1. Au2Cu3 [P4/m]: DFT-HSE06 D(E) averaged from about 0.4 eV below to about 0.4 eV above E_F 0.212 states/eV per atom
2. IrInO4(001) surface [P2/c], thickness t = 5.3 Å: DFT-PBEsol E_vac − E_F 5.79 eV
3. Ga5Al3Sb8 [Amm2], neutral Ga-on-Sb antisite (site 3 of 5), 32-atom cell, from the pure elements: PET-OMAD-S (machine-learned potential) energy of formation 1.68 eV
4. CaHf4S8 [R-3m], W on the Hf site (site 1 of 2), 1 in every 8 substituted: DFT-r2SCAN D(E) averaged from about 0.4 eV below to about 0.4 eV above E_F 0.299 states/eV per atom
5. Mg2ScZn [P4mm], (110) surface, 13.3 Å film: vdW-DF calculated bandgap energy 0.00 eV
6. Ti5AlSb2 [C2/c], neutral Al-site vacancy, 32-atom cell, μ_i = μ_i(pure element): DFT-r2SCAN energy of formation 3.41 eV
7. Sc2Cu2Bi(101) surface [P4/mbm], thickness t = 6.7 Å: DFT (LDA) D(E) averaged from about 0.2 eV below to about 0.2 eV above E_F 0.698 states/eV per atom
8. Sc2ZnN [Cmcm]: DFT-PBEsol D(E) averaged from about 0.2 eV below to about 0.2 eV above E_F 0.470 states/eV per atom
9. Ti3TaMo8(001) surface [Immm], thickness t = 9.5 Å: r2SCAN+SOC E_vac − E_F 4.09 eV
10. Al8AsSb7 [P3m1], Se on the Sb site (site 2 of 7), 1 in every 21 substituted: PET-OMAD-S (machine-learned potential) ΔE_sub -0.74 eV
11. Fe8N, (101) film, about 8 Å thick: BLYP E_vac − E_F 4.52 eV
12. AgNiSO4F [P-1]: DFT-HSE06 calculated largest gap near E_F 4.807 eV, calculated energy separation between the highest filled and lowest empty states 4.807 eV, maximum spin magnetic moment on a single atom 1.775 Bohr magnetons
13. TiCl2 [C2/m], sheet, 2 layers: HSEsol calculated E_g (direct) 0.995 eV
14. Y2ScZn [P4mm], Lu substituting for Y (next to 1 Sc, 8 Y and 4 Zn), 1 in 16: DFT-PBEsol ΔE_sub 0.03 eV
15. trirutile-type MgBi2O6, Co on the Mg site, 1 in every 4 substituted: DFT-r2SCAN lattice parameter a 4.835 angstrom, lattice constant c 9.794 angstrom, doped-site bond distance d_avg, averaged over the 6 nearest neighbours 2.039 angstrom, volume change per atom -0.002 %
16. LaAgCuGe2 [I-4m2]: DFT (LDA) (remark: doubtful: it includes the strain energy of another functional's geometry) E_form -0.50 eV per atom
17. LaCoAl(010) surface [P21/c], thickness t = 8.8 Å: HSE12 D(E) averaged from about 0.2 eV below to about 0.2 eV above E_F 0.360 states/eV per atom
18. Sc5Bi3S [P63/mcm]: DFT (LDA) D(E) averaged from about 0.4 eV below to about 0.4 eV above E_F 0.822 states/eV per atom
19. Ti2Ta [P6/mmm]: PET-MAD-S 1.6 (machine-learned potential) (remark: without LO-TO splitting) highest Γ-point phonon frequency 208 cm⁻¹
20. Mg2Pb5S7 [C2/m], neutral S-on-Pb antisite (site 2 of 3), 42-atom cell, from the pure elements: DFT-PBEsol energy of formation 2.66 eV
21. Al4GaP2As3 [Cm]: r2SCAN+D3(BJ) (remark: doubtful: it includes the strain energy of another functional's geometry) E_form -0.61 eV per atom
22. W2Co3Pt4(100) surface [C2/m], thickness t = 12.1 Å: DFT-r2SCAN (remark: doubtful) E_vac − E_F 4.22 eV
23. Tl2ZrBr6 [C2/m], Cd on the Tl site, 1 in every 8 substituted: DFT-r2SCAN ΔE_sub 1.67 eV
24. ScIn7N8 [C2/m], C substituting for N (site 1 of 4), 1 in 16: DFT-r2SCAN (remark: doubtful) net μ_spin per cell 0.272 Bohr magnetons, maximum spin magnetic moment on a single atom 0.096 Bohr magnetons